Simulation summary

According to r2SCAN, CCaRu3 in Pm-3m has a magnetic moment of 0.00 μ_B/atom.
At the r²SCAN+rVV10 level, Au5InK3 in Imma shows a magnetic moment of 0.00 μ_B/atom.
According to PBE, AcPt in Cmcm has a magnetic moment of 0.00 μ_B/atom.
According to r2SCAN, Ba3CaPo2S3 in P6_3/mcm has a magnetic moment of 0.00 μ_B/atom.